crystal  case  method  remark  isotropic ¹⁷O hyperfine coupling a [MHz]  axial ¹⁷O hyperfine coupling b (A∥ = a + 2b) [MHz]  quadrupole coupling eQVzz/h of ¹⁷O [MHz]  net spin on the atom (in its Voronoi cell) [electrons]
baddeleyite-type HfO2  yttrium–scandium defect pair (YHf–ScHf), charge -1, spin 1/2, about C1 symmetry, nucleus: O with 1 Sc at 2.15 Å and 2 Hf at 2.17 to 2.22 Å, with the most spin  DD-PBE0 on HSE06 geometries  this charge is never the stable one  -41.6  -118  -13.9  0.791